Calculated properties

Formula & System & Theory & Remark & Harmonic wavenumber [cm⁻¹] & Harmonic wavenumber with deuterium substituted for hydrogen [cm⁻¹] \\
\hline
(101) surface of α-cristobalite SiO$_{2}$ with 4.9 Q³ silanols/nm² & band of the antisymmetric Si-O stretch of O bonded to Mg and two Si (one mode per cell) at the reacting site after the step Mg-O-H* + HfCl4 → Mg-O-HfCl3* + HCl (earlier: MgCp2 binds at O-H and loses Cp as CpH, then H2O replaces the grafted group's Cp with OH, releasing CpH), 1.6 nm² supercell & r2SCAN+rVV10 & such values missed their lab check in r2SCAN+rVV10; the product may have lower forms & 1016 & 1015 \\